Calculated properties

DFT (r2SCAN) predicts that CaMn2B6 (space group Immm, no. 71) has a mean atomic volume of 9.2 Å3/atom.
vdW-DF3-opt2 predicts that LuBiSe3 (space group R3m, no. 160) has a ΔH_f of -1.07 eV per atom.
DFT (r2SCAN) gives La2Fe2As3 (space group P2/c, no. 13) a mean atomic volume of 23.2 Å3/atom.
DFT (r2SCAN) gives In2Te4O11 (space group C2/c, no. 15) (non-spin-polarized) a mass density of 6.29 g/cc and an E_coh of 3.94 eV per atom.
r2SCANh gives Cu8B24S13 (space group P1, no. 1) a calculated band gap E_g of 0.98 eV.
DFT (r2SCAN) predicts that NaHS (sodium bisulfide) (space group P3112, no. 151) has a decomposition energy (negative if stable) of 13 meV/atom.
DFT (PBE) predicts that VOF (space group P213) has a shear modulus of 78 GPa and a Young's modulus of 203 GPa.
DFT (r2SCAN) gives AuBe2 (space group I4/mmm, no. 139) a mean atomic volume of 12.3 Å3/atom.
a fit to the RPA's screening (on r2SCAN's bands) predicts that Na2GeP2 (space group Ibam, no. 72) has a range-separation parameter μ of 1.11 Å⁻¹.
DFT (r2SCAN) gives Li7Mn4N8 (space group P3m1, no. 156) a ΔH_f of -0.57 eV per atom.
DFT (r2SCAN) gives PdTlPb2 (space group Cmce, no. 64) a ΔH_f of -0.15 eV per atom.
DFT (r2SCAN) predicts that ThPb (space group P6322) has a magnetic moment per atom of 0.00 μB/atom.